Calculated properties

## orthorhombic Na<sub>2</sub>ZnS<sub>2</sub> (space group Ibam, orthorhombic)
r2SCAN+rVV10 results
B<sub>0</sub>: 38 GPa

## rhombohedral Ti<sub>2</sub>VC<sub>2</sub> (space group R-3m, rhombohedral), spin-unpolarized
DFT (r2SCAN) results
average volume per atom: 11.4 Å3/atom